Simulation summary

Within BLYP, Heusler TiCo2Al ((001) biaxial strain, ε = +1.2%) is found to have a mean atomic volume of 13.0 Å³ per atom.